r2SCAN meta-GGA run on monoclinic BiMnO3 (C2/c), ferromagnetic finished: volume per atom = 12.2 A^3/atom
MACE-MPA-0 (machine-learned potential) run on CrNi6Si (P4/mmm) finished: elastic stiffness coefficient c44 = 128.3 GPa, Hill-averaged Poisson ratio = 0.290, speed of sound (longitudinal, polycrystalline) = 6.358 km s⁻¹, transverse wave speed cT in a polycrystalline solid = 3.457 km s⁻¹, elastic Debye temperature θD = 516.5 K
DFT (PBEsol) run on NbAl2Co (I4/mmm), ferromagnetic (001) sheets with alternating magnetization finished: near-Fermi-level density of states (DOS, window half-width ≈ 0.4 eV) = 1.103 states/eV per atom, max. atomic spin moment ms = 0.681 Bohr magnetons, relative energy (reference: run with ferromagnetic initial moments) = 6.42 meV per Co atom
MS-PBEl run on Cu2AuSn4 (R-3m), at 2.5 GPa finished: near-Fermi-level density of states (DOS, window half-width ≈ 0.2 eV) = 0.376 states/eV per atom
r2SCAN+rVV10 run on C10H4N2S2 (P21/c), +3% biaxial strain in (010), no Poisson relaxation finished: electron band mass = 2.67 m0
TPSSh run on C8H20AuF6N4P (C2/m), at 2 GPa finished: calculated VBM–CBM gap = 4.38 eV
r2SCAN+rVV10 run on MnRhCoAl (F-43m) finished: net magnetization = 1.07 μB/atom
r2SCAN meta-GGA run on Pd3Si4 (R-3m), +1.2% biaxial strain in the (0001) plane finished: calculated VBM–CBM gap = 0.00 eV
HSE06+D3 run on C13H6Cl2N3O2 (P21/c), (001) biaxial strain, ε = -3% finished: calculated VBM–CBM gap = 1.23 eV
DFT-LDA run on WReSe4, 2D form finished: vacuum work function = 4.49 eV
SevenNet-0 (machine-learned potential) run on BeCu2GeO4 (I-4) (remark: without LO-TO splitting) finished: highest Γ-point phonon frequency = 678 cm⁻¹
WC run on MnSn6 (Cmcm) finished: near-Fermi-level density of states (DOS, window half-width ≈ 0.4 eV) = 0.623 states/eV per atom, spin polarization near EF = -14.69 %, max. atomic spin moment ms = 3.132 Bohr magnetons